Task: estimate the hybrid DFT (HSE06) result for a Zr-on-Hf substitution adjacent to a N-on-O substitution in baddeleyite-type HfO₂ (charge 0, spin 1/2, on the O site with 3 Hf at a mean 2.08 Å, about C1 symmetry, nucleus: O with 3 Hf at 2.14 to 2.26 Å and 1 Zr at 2.25 Å, 2.97 Å from the atom with the most spin) (remark: this charge is never the stable one).
Answer: isotropic ¹⁷O hyperfine coupling a -4.81 MHz, axial ¹⁷O hyperfine coupling b (A∥ = a + 2b) -2.45 MHz, quadrupole coupling eQVzz/h of ¹⁷O -0.59 MHz, field-gradient asymmetry η 0.43, net spin on the atom (in its Voronoi cell) 0.015 electrons and net s spin on the atom (in its PAW sphere) 0.001 electrons